Q: What does r²SCAN give for monoclinic In5P2Bi2Sb [#5] (-0.75% equibiaxial strain in (001))?
A: The longest distance from Sb to its first shell of neighbours is 2.850 Å and the strain normal to the (001) plane is 0.659 %.

Task: estimate the HSE06+D3 result for monoclinic Bi3SbSeTe5 [#6] (+0.5% equibiaxial strain in (001)).
Answer: longest distance from Sb to its first shell of neighbours 3.177 Å and strain normal to the (001) plane -0.469 %

Q: What does HSE give for chalcostibite copper antimony disulfide?
A: The longest distance from Sb to its first shell of neighbours is 2.566 Å.

Q: What does r²SCAN give for orthorhombic Sr4Pd8Bi3Sb [#42] (-3% equibiaxial strain in (010))?
A: The longest distance from Sb to its first shell of neighbours is 2.721 Å and the strain normal to the (010) plane is 3.041 %.

Task: estimate the r²SCAN result for orthorhombic ordered InP0.2Sb0.8 [#65] (under 2 GPa).
Answer: longest distance from Sb to its first shell of neighbours 3.641 Å and change in volume -4.739 %

Task: estimate the r²SCAN result for orthorhombic Sc4P2SbAsO16 [#71].
Answer: longest distance from Sb to its first shell of neighbours 2.048 Å

Task: estimate the HSE06+D3 result for monoclinic SbSe2 [#12] (+2% equibiaxial strain in (001)).
Answer: longest distance from Sb to its first shell of neighbours 2.895 Å and strain normal to the (001) plane -1.044 %

Task: estimate the r²SCAN result for orthorhombic Tl2AgSb [#38] (under 0.5 GPa).
Answer: longest distance from Sb to its first shell of neighbours 3.291 Å and change in volume -1.671 %

Task: estimate the r²SCAN result for CrMnSb2O8 [Cmmm].
Answer: longest distance from Sb to its first shell of neighbours 2.016 Å

Task: estimate the r²SCAN result for orthorhombic In2GaAlSb4 [#38] (+0.5% equibiaxial strain in (001)).
Answer: longest distance from Sb to its first shell of neighbours 2.821 Å and strain normal to the (001) plane -0.501 %

Task: estimate the HSE result for orthorhombic Ga4AlAs3Sb2 [#44] (+0.75% equibiaxial strain in (100)).
Answer: longest distance from Sb to its first shell of neighbours 2.628 Å and strain normal to the (100) plane -0.390 %

Q: What does r²SCAN give for monoclinic Sr4MgZnSb4 [#8] (+0.75% equibiaxial strain in (001))?
A: The longest distance from Sb to its first shell of neighbours is 3.477 Å and the strain normal to the (001) plane is -0.900 %.

Task: estimate the r²SCAN result for monoclinic AuSbSe [#12] (under 2 GPa).
Answer: longest distance from Sb to its first shell of neighbours 2.887 Å and change in volume -3.965 %

Q: What does r²SCAN give for In5GaAs2Sb4 [Pm] (+1% uniaxial strain along [010])?
A: The longest distance from Sb to its first shell of neighbours is 3.119 Å and the mean transverse strain is -0.355 %.

Q: What does r²SCAN give for In5AlP4Sb2 [Cm] (+0.5% uniaxial strain along [010])?
A: The longest distance from Sb to its first shell of neighbours is 2.832 Å and the mean transverse strain is -0.136 %.

Task: estimate the HSE06+D3 result for SbNS2Cl6 [Immm] (at 2 GPa).
Answer: longest distance from Sb to its first shell of neighbours 2.375 Å and change in volume -12.84 %

Task: estimate the r²SCAN result for triclinic Sb4Ta2O11 [#2] (+1.5% equibiaxial strain in (001)) (remark: doubtful: a label or description may not fit the structure that was computed).
Answer: longest distance from Sb to its first shell of neighbours 2.725 Å

Task: estimate the HSE result for monoclinic Al2B4As3PSb2 [#8] (uniaxial strain ∥ [010]: -1.5%).
Answer: longest distance from Sb to its first shell of neighbours 2.278 Å and mean transverse strain 0.253 %

Q: What does r²SCAN give for Y4BiSb3 [Cmmm]?
A: The longest distance from Sb to its first shell of neighbours is 3.120 Å.

Task: estimate the HSE result for Bi2SbS2 [C2/m] (+3% biaxial strain in the (001) plane).
Answer: longest distance from Sb to its first shell of neighbours 3.832 Å and strain normal to the (001) plane -2.337 %

Q: What does r²SCAN give for monoclinic RhSb2 (rhodium diantimonide) [#14] (uniaxial strain ∥ [100]: -2.4%)?
A: The longest distance from Sb to its first shell of neighbours is 2.854 Å and the mean transverse strain is 0.681 %.

Q: What does r²SCAN give for orthorhombic InSb (indium antimonide) [#63] (under 4 GPa)?
A: The longest distance from Sb to its first shell of neighbours is 3.657 Å and the change in volume is -8.998 %.

Q: What does HSE06+D3 give for monoclinic Sb2STe2 [#10] (uniaxial strain ∥ [010]: -1%)?
A: The longest distance from Sb to its first shell of neighbours is 3.205 Å and the mean transverse strain is 0.281 %.

Q: What does r²SCAN give for orthorhombic RuSb [#62]?
A: The longest distance from Sb to its first shell of neighbours is 2.728 Å.

Task: estimate the r²SCAN result for orthorhombic Al3In3P2N3Sb [#25].
Answer: longest distance from Sb to its first shell of neighbours 2.712 Å

Task: estimate the r²SCAN result for triclinic AgAu5Sn4Sb4 [#2].
Answer: longest distance from Sb to its first shell of neighbours 3.169 Å

Q: What does r2SCAN+D3(BJ) give for orthorhombic SbPOCl8 [#62]?
A: The longest distance from Sb to its first shell of neighbours is 2.391 Å.

Task: estimate the r²SCAN result for monoclinic Al8PAs3Sb4 [#5] (uniaxial strain ∥ [010]: +1.5%).
Answer: longest distance from Sb to its first shell of neighbours 2.678 Å and mean transverse strain -0.469 %

Q: What does r²SCAN give for orthorhombic In4AlP4Sb [#44] (under 1 GPa)?
A: The longest distance from Sb to its first shell of neighbours is 2.746 Å and the change in volume is -1.456 %.

Q: What does r²SCAN give for monoclinic Cu3Pd3In2SnSb [#6] (+0.5% equibiaxial strain in (001))?
A: The longest distance from Sb to its first shell of neighbours is 2.960 Å and the strain normal to the (001) plane is -0.465 %.

Task: estimate the r²SCAN result for monoclinic Hf2TiPd2Ni2Sb4 [#6] (under 16 GPa).
Answer: longest distance from Sb to its first shell of neighbours 3.024 Å and change in volume -10.10 %

Q: What does HSE give for orthorhombic AgSbSe [#62]?
A: The longest distance from Sb to its first shell of neighbours is 2.886 Å.